compound & space group & system & functional & mean Fermi velocity v$_F$ [×10⁵ m/s] \\
\hline
cubic ZrCu$_4$Ag & F$\bar{4}$3m, #216 & r2SCAN structure & LAK & 4.05 \\
cubic Cu$_2$HfIn & Fm$\bar{3}$m, #225 & r2SCAN structure & HSE06 & 9.11 \\
orthorhombic Y$_3$Rh$_2$Si$_3$ & Cmcm, #63 & r2SCAN structure, axes a < b < c & PBEsol & 2.87 \\
ZrVP & Pnma & r2SCAN structure, axes b < a < c & HSE06 & 4.33 \\